Computed values

| compound | symmetry | case | method | result |
|---|---|---|---|---|
| Ga2AlAs3 | Imm2 | (010) surface, 6.1 Å film | PBE | calculated band-gap energy 0.38 eV |
| InBi (indium bismuthide) | P4/nmm | (100) surface, 12.2 Å slab | PBEsol | work function φ 4.05 eV |